RPBE run on Ni adatom on Ni/Si-terminated fluorite NiSi2(331), ideal surface with the energetically preferred termination (remark: the same calculation in r2SCAN missed its lab check on pure metals' adatoms; which defect holds an off-stoichiometry is unsure; a lower path may exist; this ideal face wouldn't be stable in equilibrium) finished: E_a of diffusion ∥ [-110], formation energy included, stoichiometric crystal at 300 °C = 2.17 eV, Q_⊥ (E_f + E_m) for diffusion perpendicular to [-110], stoichiometric crystal at 300 °C = 2.91 eV
r2SCAN run on the Ir vacancy on Ir/Si-terminated MnP-type IrSi(010), ideal cut (remark: this method missed its lab check on pure metals' adatoms; the perfect crystal would probably distort at 0 K; a lower path may exist; this ideal face wouldn't be stable in equilibrium; the crystal distorts easily, so it may depend on the cell; may not be converged with the cell's size) finished: E_a of diffusion ∥ [100], formation energy included, stoichiometric crystal at 300 °C = 1.87 eV, Q_⊥ (E_f + E_m) for diffusion perpendicular to [100], stoichiometric crystal at 300 °C = 3.30 eV